First-principles data

Within scalar-relativistic Hartree-Fock, a pair of neutral Y and Pt atoms in vacuum (lowest-energy state found, zero impact parameter, as a function of c.m. collision energy) (remark: not checked against measurements) is found to have a closest-approach distance at 300 eV of 0.956 Å, a closest-approach distance at 1000 eV of 0.717 Å and a closest-approach distance at 3000 eV of 0.524 Å.
Within LAK on r2SCAN geometries, ZnO (P63mc) with Ge on 2.78% of the Zn sites (1.2×10²¹ cm⁻³) (periodic array of neutral dopants, at the undoped r2SCAN lattice, no spin-orbit coupling) (remark: not checked against measurements) is found to have a Fermi level position above the conduction band edge of the undoped host in the rigid-band approximation (RBA) at the same electron count of 1.645 eV and a rigid-band density of states at the Fermi level of the undoped host at the same electron concentration of 3.1e+21 per eV per cm³.